[r2SCAN] NbTiZrSb in I4/mmm: DOS within ~0.2 eV of EF = 0.645 states/eV per atom
[WC] CuBaSeO6 in P312, with the lattice vectors of BaCuTeO6: DOS within ~0.2 eV of EF = 0.586 states/eV per atom
[TPSS] AlRhRuTi in F-43m, under biaxial strain of +2.4% in the (110) plane, other dimensions fixed: DOS within ~0.2 eV of EF = 0.073 states/eV per atom
[PBEsol] SnMoV2 in Ama2, -1.5% isotropic strain within the (010) plane (remark: doubtful: the average over energy may be far from the value at the Fermi level itself, and can even change the other way): DOS within ~0.2 eV of EF = 0.633 states/eV per atom
[r2SCAN] PdNiPt2Ge2 in P-4m2: DOS within ~0.2 eV of EF = 0.173 states/eV per atom
[PBEsol] Ag2Y3La in P4/mmm, +3.6% uniaxial deformation along [110], cell otherwise fixed: DOS within ~0.2 eV of EF = 1.154 states/eV per atom, strain energy Es = 8.601 meV per atom, uniaxial tensile stress (negative in compression) = 2.880 GPa
[r2SCAN] CuNpPO in P4/nmm, uniaxial [001] strain of +0.8%: DOS within ~0.2 eV of EF = 0.916 states/eV per atom, spin polarisation near the Fermi level = 88.28 %, maximum site-projected spin moment = 2.860 μB, strain energy Es = 0.427 meV per atom, uniaxial tensile stress (negative in compression) = 0.933 GPa
[PBEsol] InAgAuCu in F-43m, with the lattice vectors of PdAuAgIn: DOS within ~0.2 eV of EF = 0.269 states/eV per atom, average vF = 13.14 10⁵ m/s
[PBEsol] AlCo6 in R-3: DOS within ~0.2 eV of EF = 1.403 states/eV per atom, spin polarisation near the Fermi level = -70.67 %, maximum site-projected spin moment = 1.544 μB
[HSE06] NiPtCo4 in P-6m2: DOS within ~0.2 eV of EF = 0.324 states/eV per atom, spin polarisation near the Fermi level = -21.04 %, maximum site-projected spin moment = 2.313 μB
[PBEsol] MoCrPt6 in P4/mmm, +2% biaxial strain in the (100) plane: DOS within ~0.2 eV of EF = 0.912 states/eV per atom, spin polarisation near the Fermi level = 44.09 %, maximum site-projected spin moment = 3.149 μB, strain energy Es = 11.75 meV per atom, avg. in-plane stress (+ = tension) = 6.159 GPa
[LDA] U2N2Te in I4/mmm, +3.6% shear strain between [100] and [001]: DOS within ~0.2 eV of EF = 1.696 states/eV per atom, spin polarisation near the Fermi level = 94.16 %, maximum site-projected spin moment = 1.451 μB